Calculated properties

HSE06@PBE predicts that a (0001)-oriented hexagonal ordered Si0.5Ge0.5 surface in No. 187 (12.9 Å layer with hydrogen surface passivation) has a VBM depth below vacuum of 4.64 eV.
r²SCAN+rVV10 predicts that a (1 1 0)-oriented monoclinic SrBiO2Br surface in No. 11 (10.8-Å-thick slab) has a VBM depth below vacuum of 6.16 eV.
r²SCAN+rVV10 gives the (010) surface of SrCuMnTe3 in P21/m (4.1 Å film) a VBM depth below vacuum of 5.09 eV.
DFT (PBEsol) gives the (010) surface of LaCO in C2/m (4.0 Å film) a VBM depth below vacuum of 4.94 eV.
r2SCAN meta-GGA predicts that a (1 0 0)-oriented tetragonal Ba2CrO3F surface in No. 129 (5.9-Å-thick slab) has a VBM depth below vacuum of 2.18 eV.
HSE06 hybrid DFT gives a (1 0 0)-oriented tetragonal Rb2MgCl2I2 surface in No. 139 (5.1-Å-thick slab) a VBM depth below vacuum of 6.39 eV.
HISS predicts that a (0 1 0)-oriented monoclinic LaYO4 surface in No. 8 (7.9-Å-thick slab) has a VBM depth below vacuum of 5.60 eV.
DFT-LDA gives a (1 0 0)-oriented orthorhombic Ga2AlP2Sb surface in No. 44 (8.0-Å-thick slab) a VBM depth below vacuum of 5.41 eV.
HISS predicts that a sheet of SiTe2 has a VBM depth below vacuum of 5.89 eV.
DFT-LDA gives the (010) surface of Sn2Si5C in Cm (3.9 Å film) a VBM depth below vacuum of 4.85 eV.
HSE06 hybrid DFT predicts that a (11-20)-oriented trigonal ordered ZnS0.25Se0.75 surface in No. 156 (7.9-Å-thick slab) has a VBM depth below vacuum of 6.58 eV.
TM predicts that the (100) surface of Hg2ZnTe3 in I-4m2 (11.2 Å film) has a VBM depth below vacuum of 4.94 eV.
HISS+SOC predicts that a nanosheet of trigonal PoBiBr in No. 156 (number of layers: 3) (remark: doubtful) has a VBM depth below vacuum of 4.56 eV.
DFT (PBEsol) predicts that a nanosheet of cobalt trichloride (CoCl3) has a VBM depth below vacuum of 6.41 eV.
r2SCAN meta-GGA gives a (11-20)-oriented rhombohedral ZnInPS surface in No. 160 (8.0-Å-thick slab) a VBM depth below vacuum of 5.86 eV.
DFT (PBEsol) gives the (1 0 0) face of tetragonal cesium copper tribromide (CsCuBr3) in No. 139 (7.3-Å-thick slab) a VBM depth below vacuum of 6.22 eV.
DFT-LDA gives the (010) surface of CsVO3 in Pbcm (12.1 Å film) a VBM depth below vacuum of 6.00 eV.
rev-vdW-DF2 predicts that a nanosheet of monoclinic ordered GeSe0.75Te0.25 in No. 11 (layer count 1) has a VBM depth below vacuum of 4.66 eV.
DFT (PBEsol) gives the (001) surface of KCl3 in P-1 (15.2 Å film) a VBM depth below vacuum of 7.09 eV.
HSE06 hybrid DFT predicts that a (11-20)-oriented rhombohedral Sc2PBi surface in No. 160 (3.7-Å-thick slab) has a VBM depth below vacuum of 4.15 eV.
HSEsol predicts that a (1 0 0)-oriented tetragonal ordered In0.8Al0.2P surface in No. 119 (6.1-Å-thick slab) has a VBM depth below vacuum of 5.68 eV.
PBEsol+D3(BJ) gives a nanosheet of rhombohedral cadmium(II) chloride (CdCl2) in No. 166 (number of layers: 5) a VBM depth below vacuum of 8.02 eV.
r2SCAN meta-GGA gives a (11-20)-oriented trigonal HfZr2S6 surface in No. 164 (9.4-Å-thick slab) a VBM depth below vacuum of 5.40 eV.
DFT (PBEsol) predicts that the (110) surface of KIn2ClBr2 in I4/mmm (6.4 Å film) has a VBM depth below vacuum of 4.78 eV.
HSE06 hybrid DFT gives a nanosheet of trigonal Mn2GeI6 in No. 162 (number of layers: 2) (remark: not the ground state) a VBM depth below vacuum of 6.28 eV.
DFT (PBEsol) predicts that the (11-20) surface of BaCoF6 in R-3m (3.6 Å film) (remark: doubtful) has a VBM depth below vacuum of 7.08 eV.
HSE06 hybrid DFT gives a (0 0 1)-oriented orthorhombic ordered Cd0.5Hg0.5Te surface in No. 62 (18.0-Å-thick slab) a VBM depth below vacuum of 5.30 eV.
MS1 gives the (11-20) surface of RbNaPb2As2 in P3m1 (4.3 Å film) a VBM depth below vacuum of 2.84 eV.
r2SCAN meta-GGA predicts that a (0 1 0)-oriented monoclinic Ga2AlBAs4 surface in No. 8 (7.7-Å-thick slab) has a VBM depth below vacuum of 5.30 eV.
HSE06 hybrid DFT predicts that a (11-20)-oriented trigonal WMo2AlN4 surface in No. 156 (5.9-Å-thick slab) has a VBM depth below vacuum of 4.10 eV.
DFT (PBEsol) predicts that the (001) surface of KBr3 in P-1 (21.0 Å film) has a VBM depth below vacuum of 6.14 eV.
PBEsol+D3(BJ) predicts that a (0 0 1)-oriented beta-CsBiS2 surface in No. 14 (10.8-Å-thick slab) has a VBM depth below vacuum of 4.20 eV.